Calculated properties

compound & symmetry & case & functional & result \\
\hline
RbGaSe2 & No. 15 & - & r²SCAN+rVV10, without spin-orbit coupling, averaged at 300 K, over all directions & mean hole mass 1.29 mₑ \\
La3Pd2 & No. 12 & - & DFT-r2SCAN & energy of formation -0.7 eV per atom \\
TaWSi3P & No. 38 & - & DFT-r2SCAN & energy of formation -0.3 eV per atom \\
SbS2 & No. 12 & - & r²SCAN+rVV10 & density 4.42 g/cm³; energy above competing phases 27 meV/atom; cohesive energy 3.22 eV/atom \\
Ni(NO3)2·2H2O & No. 14 & (111) surface plane & r²SCAN+U+rVV10 & surface energy 0.4 J/m² \\
CaY6ThC10 & Pm & - & DFT-r2SCAN & energy of formation -0.4 eV per atom \\
AgHfIrS4 & No. 46 & - & r²SCAN+rVV10 & energy of formation -1.0 eV per atom \\
Ho3Pt2 & No. 127 & (310) surface plane & DFT-r2SCAN & work function 3.3 eV \\